{"compound": "an O vacancy near the interface of SiO2 on 4H-SiC(11-20)", "system": "3.9 Å into the amorphous SiO2 from interface 1, at a site bonded to 2 Si", "method": "TASK", "remark": "one site in one model; a metastable level in HSE06; not converged with the cell's size; the same calculation in HSE06 missed its lab check", "+2/+1 CTL referenced to the 4H-SiC VBM [eV]": 0.24}